Computed values

compound, space group, system, method, remark, result
ordered In0.75Ga0.25Sb, No. 115, "neutral In vacancy (V_In) (site 1 of 2), supercell of 32 atoms", r²SCAN, -, mean outward shift of the defect site's first shell of neighbours -0.342 Å; largest shift of a host atom 0.342 Å
SrSnS2, P21/m, "(100) surface, 12.6 Å film", r²SCAN+D3(BJ)-ATM, -, ionization potential 4.70 eV
Bi4Pd5Mg4, No. 160, "neutral interstitial Mg (Mg_i), supercell of 52 atoms", r²SCAN, -, largest shift of a host atom 0.215 Å
GaIn7GeP7, No. 1, pair in the far arrangement, optB86b-vdW, doubtful, net spin moment of the cell 0.003 μB